First-principles data

r2SCAN meta-GGA run on Sc3Mn2RhGe3 (space group Amm2, #38) finished: 4s orbital population per Ge atom (occupied states) = 1.4, barycentre of the filled part of the Ge 4s band referenced to the Fermi energy = -9.30 eV, 4p orbital population per Ge atom (occupied states) = 3.4, barycentre of the filled part of the Ge 4p band referenced to the Fermi energy = -3.09 eV
r2SCAN meta-GGA run on Hf2ZrPt9 (space group P4/mmm, #123) finished: 5d orbital population per Hf atom (occupied states) = 2.9, barycentre of the filled part of the Hf 5d band referenced to the Fermi energy = -4.78 eV, 4d orbital population per Zr atom (occupied states) = 2.9, barycentre of the filled part of the Zr 4d band referenced to the Fermi energy = -4.65 eV, 5d orbital population per Pt atom (occupied states) = 8.9, barycentre of the filled part of the Pt 5d band referenced to the Fermi energy = -4.48 eV
r2SCAN meta-GGA run on Mo2TcSe4 (space group P-1, #2) finished: 4d orbital population per Mo atom (occupied states) = 5.1, barycentre of the filled part of the Mo 4d band referenced to the Fermi energy = -2.73 eV, 4d orbital population per Tc atom (occupied states) = 5.9, barycentre of the filled part of the Tc 4d band referenced to the Fermi energy = -2.51 eV, 4p orbital population per Se atom (occupied states) = 4.3, barycentre of the filled part of the Se 4p band referenced to the Fermi energy = -3.14 eV
r2SCAN meta-GGA run on Ba4ScNb3O12 (space group Im-3m, #229) finished: 2p orbital population per O atom (occupied states) = 5.0, barycentre of the filled part of the O 2p band referenced to the Fermi energy = -5.28 eV
r2SCAN meta-GGA run on K3RhO4 (space group P-1) finished: 3p orbital population per K atom (occupied states) = 5.9, band center ε_3p − E_VBM of occupied K states = -13.45 eV, 4d orbital population per Rh atom (occupied states) = 6.7, band center ε_4d − E_VBM of occupied Rh states = -4.37 eV, 2p orbital population per O atom (occupied states) = 5.0, band center ε_2p − E_VBM of occupied O states = -3.15 eV
r2SCAN+rVV10 run on (NH4)2NbOF5 (space group C2/c, #15) finished: 2p orbital population per O atom (occupied states) = 4.7, band center ε_2p − E_VBM of occupied O states = -0.59 eV, 2p orbital population per F atom (occupied states) = 5.6, band center ε_2p − E_VBM of occupied F states = -2.17 eV
r2SCAN meta-GGA run on BaMg2Ga4Al (space group R-3m, #166) finished: 5p orbital population per Ba atom (occupied states) = 5.9, barycentre of the filled part of the Ba 5p band referenced to the Fermi energy = -13.83 eV, 4s orbital population per Ga atom (occupied states) = 1.4, barycentre of the filled part of the Ga 4s band referenced to the Fermi energy = -5.73 eV, 4p orbital population per Ga atom (occupied states) = 2.5, barycentre of the filled part of the Ga 4p band referenced to the Fermi energy = -2.82 eV
r2SCAN meta-GGA run on YCoRhSi2 (space group I-4m2) finished: 3p orbital population per Si atom (occupied states) = 2.9, barycentre of the filled part of the Si 3p band referenced to the Fermi energy = -3.90 eV
r2SCAN meta-GGA run on Pt3Sn4 (space group R-3m, #166) finished: 5d orbital population per Pt atom (occupied states) = 9.0, barycentre of the filled part of the Pt 5d band referenced to the Fermi energy = -3.83 eV, 5s orbital population per Sn atom (occupied states) = 1.5, barycentre of the filled part of the Sn 5s band referenced to the Fermi energy = -7.61 eV, 5p orbital population per Sn atom (occupied states) = 2.5, barycentre of the filled part of the Sn 5p band referenced to the Fermi energy = -3.91 eV
r2SCAN meta-GGA run on CaLa2YIr (space group P4/mmm, #123) finished: 5d orbital population per La atom (occupied states) = 2.3, barycentre of the filled part of the La 5d band referenced to the Fermi energy = -1.80 eV, 4f orbital population per La atom (occupied states) = 0.2, barycentre of the filled part of the La 4f band referenced to the Fermi energy = -2.02 eV, 4d orbital population per Y atom (occupied states) = 1.8, barycentre of the filled part of the Y 4d band referenced to the Fermi energy = -1.68 eV
r2SCAN meta-GGA run on Cr4GaAlC2 (space group P-6m2, #187) finished: 3d orbital population per Cr atom (occupied states) = 5.1, barycentre of the filled part of the Cr 3d band referenced to the Fermi energy = -2.60 eV, 4s orbital population per Ga atom (occupied states) = 1.1, barycentre of the filled part of the Ga 4s band referenced to the Fermi energy = -6.80 eV, 4p orbital population per Ga atom (occupied states) = 2.2, barycentre of the filled part of the Ga 4p band referenced to the Fermi energy = -3.85 eV
r2SCAN meta-GGA run on Au2PtIn (space group I-4m2) finished: 5p orbital population per In atom (occupied states) = 2.3, barycentre of the filled part of the In 5p band referenced to the Fermi energy = -4.56 eV